DFT results

1. atomic Cl adsorbed on Ru/Si-terminated CsCl-type RuSi(110) precovered with 2.1 tmm per nm², 0.97 nm² cell, tmm: trimethylenemethane: rev-vdW-DF2 d(Cl_ads–Ru_surf), shortest 2.41 Å